| Compound | Symmetry | Theory | Remark | Result |
|---|---|---|---|---|
| Sr3Sc2O6 | #139 | r2SCAN with spin–orbit coupling | - | r2SCAN-calculated gap including spin-orbit effects 3.03 eV |
| K3PtP2 | C2/c | HSE06 hybrid DFT | - | theoretical SOC-corrected band gap 0.00 eV |
| LaRuPtGa2 | #129 | r2SCAN meta-GGA | metallic, and in good metals electrons carry most of the heat | bulk-to-shear modulus ratio 4.27; longitudinal sound velocity 4.02 km s⁻¹; transverse wave speed cT 1.70 km s⁻¹; mean sound speed 1.92 km s⁻¹; characteristic Debye temperature Θ 213 K; κ_min 0.57 W/(m·K) |
| Mg5Cu2Ga5 | C2/m | r2SCAN meta-GGA | - | width of the photon-energy range with hyperbolic dispersion 0.00 eV; interband ε2 averaged over 800–2500 nm 45 |
| SbSAt | #62 | r2SCAN+rVV10 | - | average volume of antimony atoms by Bader partitioning 23.7 Å³; average volume of sulfur atoms by Bader partitioning 26.6 Å³; average volume of astatine atoms by Bader partitioning 43.6 Å³ |
| Ba2OsH6 | Fm-3m | r2SCAN meta-GGA | - | r2SCAN Eg w/o SOC 2.25 eV |
| Na2AgCuF6 | #14 | r2SCAN meta-GGA | - | effective mass of electrons along the crystallographic a axis 1.4 m₀; effective mass of electrons along the ab-plane normal 11 m₀ |
| Ba2Sr2Ga3 | #12 | r2SCAN meta-GGA | - | ε2 at 3 eV excluding the intraband (Drude) term 6.2; ε2 at 5 eV excluding the intraband (Drude) term 3.5 |
| zirconium diphosphide | #62 | r2SCAN meta-GGA | - | absorption cross section per particle volume (C_abs/V) for a small sphere immersed in water, 400 to 700 nm 7.4 μm²/μm³; absorption cross section per particle volume (C_abs/V) for a small sphere immersed in water, 700 to 1350 nm 3.6 μm²/μm³ |
| LaNi2Au3 | #191 | r2SCAN meta-GGA | - | average volume of lanthanum atoms by Bader partitioning 21.5 Å³; average volume of nickel atoms by Bader partitioning 13.1 Å³; average volume of gold atoms by Bader partitioning 20.3 Å³ |
| Sr2NiIn2 | #12 | r2SCAN meta-GGA | - | dNN(Ni–In) 2.61 Å; dNN(Sr–Ni) 3.30 Å |
| CaYPd4 | #216 | r2SCAN meta-GGA | - | plasma frequency ωp 3.84 eV; RMS Fermi velocity 4.19 ×10⁵ m/s; bulk resistivity × electron mean free path 15.5 ×10⁻¹⁶ Ω m² |